{"formula": "ceria (ceric oxide)", "case": "As_{Ce}, under the most favourable growth conditions for the dopant, Δμ_As = -1.98 eV and Δμ_Ce = -8.97 eV relative to the elemental phases", "xc": "r²SCAN with HSE06 band edges", "remark": "not checked against measurements", "ΔEf(q = +1) with the Fermi energy at the VBM [eV]": -0.76, "E_form (EF at midgap) [eV]": 1.05}
{"formula": "AlCl₃I* → AlCl₃* + I* on the Al-terminated Al₃Ta(110) surface", "xc": "harmonic transition-state theory on optB88-vdW//rev-vdW-DF2", "remark": "the same calculation in rev-vdW-DF2 missed its lab check on barriers", "log₁₀ of the forward rate constant kf (s⁻¹) at 200 °C": 6.1, "log₁₀ of the forward rate constant kf (s⁻¹) at 300 °C": 7.2, "log₁₀ of the forward rate constant kf (s⁻¹) at 400 °C": 8.0, "300 °C reverse rate constant per site at unit coverages, log10(k/s⁻¹)": -0.4}
{"formula": "gaseous AlMe2(NCO)", "case": "name: (isocyanato)dimethylaluminium", "xc": "ωB97M-V//ωB97X-D3(BJ)", "remark": "not checked against measurements", "ionization energy without geometry relaxation [eV]": 10.02, "adiabatic IP [eV]": 9.45, "adiabatic electron affinity [eV]": 0.27, "vertical photodetachment energy of the anion [eV]": 1.19}
{"formula": "amorphous InGaZnO₄ cooled from the melt at 270 K/ps", "case": "Zn atom (bonded to 4 O; 3.82 Å from the defect) at interstitial H (charge +1; as a hydroxyl; nearest metals Ga at 2.3 Å, Zn at 2.5 Å, Zn at 2.6 Å, Ga at 2.6 Å and Zn at 2.8 Å)", "xc": "HSE06 on r²SCAN geometries", "remark": "such values missed their lab check; a learned potential made the glass; includes a lasting rearrangement of the glass; the sign means little, as η is near 1", "⁶⁷Zn quadrupolar coupling constant C_Q [MHz]": -24.2}
{"formula": "2H polytype of MoS₂ (P63/mmc) with phosphorus replacing 6.25% of the sulfur (2.3×10²¹ dopant atoms per cm³)", "case": "periodically doped bulk layered solid, neutral dopants, cell held at the pristine r2SCAN+rVV10 size and shape, no spin-orbit interaction", "xc": "r²SCAN on r²SCAN+rVV10 geometries", "remark": "not checked against measurements", "energy of the lowest VBM-derived level in the doped crystal relative to the undoped VBM [eV]": -0.618, "spectral weight of the lowest VBM-derived level [%]": 14, "dopant-induced energy shift of the second-lowest-lying state split from the valence-band edge [eV]": 0.302, "Bloch spectral weight of the second level of the split VBM in order of increasing energy [%]": 82}
{"formula": "t-phase HfO₂ (P42/nmc) with 3.12% Ca (cation-site basis) and 1.56% compensating O vacancies (O-site basis)", "case": "epitaxially strained to the (001) plane of the polar phase at -3% biaxial strain, in its own lowest-energy orientation, single Hf₃₁CaO₆₃ SQS", "xc": "r²SCAN+rVV10", "average AIM (Bader) charge of Ca [e]": 1.57, "average AIM (Bader) charge of Hf [e]": 2.73, "average AIM (Bader) charge of O [e]": -1.37}
{"formula": "Pd₃Ca₂Ge", "sg": "R3̄m", "case": "(112̄0) single crystal, transport along [11̄01̄], fully diffuse surface scattering (p = 0)", "xc": "r²SCAN + a Boltzmann size-effect model", "remark": "not checked against measurements; its bulk resistivity comes from a calculation that missed its lab check", "film resistivity ρ at t = 5 nm, T = 295 K [uOhm cm]": 25.1, "film resistivity ρ at t = 10 nm, T = 295 K [uOhm cm]": 19.1, "film resistivity ρ at t = 20 nm, T = 295 K [uOhm cm]": 15.7}
{"formula": "(2×2)-O_hcp/Ru(0001) at θ_O = 0.25", "case": "C atom (in C4H10Ga; bonded to 2 H, C and Ga; one of 2 alike) of reacted GaEt3 (split into C4H10Ga (on Ru) and C2H5 (on Ru)), at a coverage of 0.99/nm²", "xc": "r²SCAN on r²SCAN+rVV10 geometries", "remark": "other products may be lower", "ground-state QTAIM charge of C [e]": -0.31, "q_Bader(C) with the core hole (hole charge included) [e]": -1.16, "Bader electrons gained by the adsorbate upon core-hole creation (overestimates the charge transfer)": 0.63}